First-principles data

According to r2SCAN meta-GGA, Ag2CdSnSSe3 (space group Cm) has a lattice constant a of 8.344 Å, a lattice parameter b of 8.452 Å and a lattice constant c of 7.414 Å.
At the r2SCAN meta-GGA level, antimony replacing magnesium (site 2 of 2) in orthorhombic magnesium orthovanadate (space group Cmce) (1 in 6) shows a lattice constant a of 6.181 Å, a lattice parameter b of 11.68 Å, a lattice constant c of 8.336 Å, an average distance from the dopant site to its 6 nearest neighbors of 2.243 Å and a ΔV/V (per-atom volumes) of 5.196 %.
According to r2SCAN meta-GGA, orthorhombic Nb-Co-Ag compound Nb2Co3Ag (space group Ama2) has a lattice constant a of 7.799 Å, a lattice parameter b of 8.312 Å, a lattice constant c of 5.126 Å, a ρ of 9.405 g cm⁻³, a mean nearest-neighbor separation of 2.441 Å and a shortest interatomic distance d_min of 2.373 Å.
At the DFT (PBEsol) level, titanium replacing zinc in cubic zinc dioxide (1 in 8) shows a lattice constant a of 4.898 Å, an average distance from the dopant site to its 6 nearest neighbors of 1.998 Å and a ΔV/V (per-atom volumes) of 1.660 %.
According to r2SCAN+D3(BJ), bismuth replacing selenium (site 7 of 7) in monoclinic TaSn3SSe7 (space group Pm) (14.3% Bi) has a lattice constant a of 6.372 Å, a lattice parameter b of 3.695 Å, a lattice constant c of 13.73 Å, an average distance from the dopant site to its 3 nearest neighbors of 3.065 Å and a ΔV/V (per-atom volumes) of 5.459 %.
At the r2SCAN meta-GGA level, silicon replacing aluminum (site 1 of 6) in monoclinic ordered AlAs0.5Sb0.5 (space group Pm) (1 in 12) shows a lattice constant a of 7.302 Å, a lattice parameter b of 4.189 Å, a lattice constant c of 10.21 Å, an average distance from the dopant site to its 4 nearest neighbors of 2.530 Å and a ΔV/V (per-atom volumes) of -0.311 %.
At the r2SCAN meta-GGA level, rhombohedral ordered Sn0.1875Ge0.4375Si0.375 (space group R3m) shows a lattice constant a of 4.071 Å and a lattice constant c of 79.88 Å.
According to r2SCAN+rVV10, antimony replacing sulfur in galena (lead monosulfide) (12.5% Sb) has a lattice constant a of 5.981 Å, an average distance from the dopant site to its 6 nearest neighbors of 3.053 Å and a ΔV/V (per-atom volumes) of 2.025 %.
According to r2SCAN meta-GGA, rubidium replacing barium in orthorhombic ordered Ba0.5Ca0.5O (space group Pnma) (1 in 8) has a lattice constant a of 6.211 Å, a lattice parameter b of 3.756 Å, a lattice constant c of 12.16 Å, an average distance from the dopant site to its 7 nearest neighbors of 2.938 Å and a ΔV/V (per-atom volumes) of 0.725 %.
At the r2SCAN meta-GGA level, Pb substituting for In (site 1 of 2) in Sc2In3AlN6 (space group P2/m) (1 in 6) shows a lattice constant a of 5.597 Å, a lattice parameter b of 3.224 Å, a lattice constant c of 7.891 Å, an average distance from the dopant site to its 6 nearest neighbors of 2.418 Å and a ΔV/V (per-atom volumes) of 2.503 %.
According to r2SCAN meta-GGA, Zr substituting for V (site 1 of 3) in V5S8 (space group C2/m) (1 in 10) has a lattice constant a of 11.55 Å, a lattice parameter b of 6.997 Å, a lattice constant c of 8.136 Å, an average distance from the dopant site to its 6 nearest neighbors of 2.549 Å and a ΔV/V (per-atom volumes) of 8.017 %.
At the r2SCAN meta-GGA level, nitrogen replacing oxygen in tetragonal La3SnO2 (lanthanum tin oxide) (space group I4/mmm) (1 in 10) shows a lattice constant a of 4.826 Å, a lattice constant c of 12.29 Å, an average distance from the dopant site to its 5 nearest neighbors of 2.455 Å and a ΔV/V (per-atom volumes) of 0.390 %.
According to r2SCAN meta-GGA, Al substituting for In in La3RhIn3Si2 (space group P31m) (1 in 9) has a lattice constant a of 7.438 Å, a lattice constant c of 4.495 Å, an average distance from the dopant site to its 12 nearest neighbors of 3.160 Å and a ΔV/V (per-atom volumes) of -0.944 %.
At the r2SCAN meta-GGA level, Sn substituting for Sb (next to 1 Al and 3 In) in In5AlAs4Sb2 (space group P1) (1 in 4) shows a lattice constant a of 4.315 Å, a lattice parameter b of 7.216 Å, a lattice constant c of 11.62 Å, an average distance from the dopant site to its 4 nearest neighbors of 2.742 Å and a ΔV/V (per-atom volumes) of -0.047 %.
At the DFT (PBEsol) level, arsenic replacing silicon (site 3 of 9) in monoclinic ordered Sn0.4375Si0.5625 (space group Cm) (1 in 27) shows a lattice constant a of 7.240 Å, a lattice parameter b of 4.187 Å, a lattice constant c of 27.54 Å, an average distance from the dopant site to its 4 nearest neighbors of 2.603 Å and a ΔV/V (per-atom volumes) of 0.152 %.
According to r2SCAN meta-GGA, sulfur replacing arsenic in rhombohedral RbK2Cu3As2 (rubidium potassium copper arsenide) (space group R-3m) (1 in 8) has a lattice constant a of 5.764 Å, a lattice constant c of 20.62 Å, an average distance from the dopant site to its 3 nearest neighbors of 2.258 Å and a ΔV/V (per-atom volumes) of -1.271 %.
According to r2SCAN meta-GGA, rhombohedral ScMoO2 (scandium molybdenum oxide) (space group R-3m) has a lattice constant a of 3.045 Å, a lattice constant c of 18.88 Å, a ρ of 5.681 g cm⁻³, a mean nearest-neighbor separation of 2.056 Å and a shortest interatomic distance d_min of 2.050 Å.
According to r2SCAN meta-GGA, Ti substituting for V in V (space group Im-3m) (6.25% Ti) has a lattice constant a of 2.999 Å, an average distance from the dopant site to its 8 nearest neighbors of 2.645 Å and a ΔV/V (per-atom volumes) of 1.566 %.
At the r2SCAN meta-GGA level, W substituting for Ti in half-Heusler TiPtGe (space group F-43m) (1 in 8) shows a lattice constant a of 5.957 Å, an average distance from the dopant site to its 4 nearest neighbors of 2.581 Å and a ΔV/V (per-atom volumes) of 0.479 %.
According to DFT (PBEsol), Cd substituting for Sr in Ruddlesden-Popper Sr2TiO4 (space group I4/mmm) (1 in 10) has a lattice constant a of 3.872 Å, a lattice constant c of 12.41 Å, an average distance from the dopant site to its 9 nearest neighbors of 2.668 Å and a ΔV/V (per-atom volumes) of -0.625 %.
According to r2SCAN+D3(BJ), phosphorus replacing sulfur (site 3 of 4) in trigonal Hf3NbS8 (hafnium niobium sulfide) (space group P-3m1) (1 in 24) has a lattice constant a of 3.567 Å, a lattice constant c of 23.34 Å, an average distance from the dopant site to its 3 nearest neighbors of 2.541 Å and a ΔV/V (per-atom volumes) of -0.758 %.
At the r2SCAN meta-GGA level, calcium replacing scandium in hexagonal RbKSc2S4 (rubidium potassium scandium sulfide) (space group P-6m2) (1 in 8) shows a lattice constant a of 3.857 Å, a lattice constant c of 14.94 Å, an average distance from the dopant site to its 6 nearest neighbors of 2.766 Å and a ΔV/V (per-atom volumes) of 1.708 %.
At the r2SCAN meta-GGA level, germanium replacing silicon in tetragonal Nb3Si2 (niobium silicide) (space group P4/mbm) (1 in 12) shows a lattice constant a of 6.738 Å, a lattice constant c of 3.514 Å, an average distance from the dopant site to its 9 nearest neighbors of 2.662 Å and a ΔV/V (per-atom volumes) of 0.445 %.
According to DFT (PBEsol), a (100)-oriented slab of Ni3Ge (nickel germanide) (about 9 Å thick) has a lattice constant a of 3.589 Å, a lattice parameter b of 6.808 Å, a mean nearest-neighbor separation of 2.412 Å and a geometric thickness (center to center of the outermost atoms) of 7.228 Å.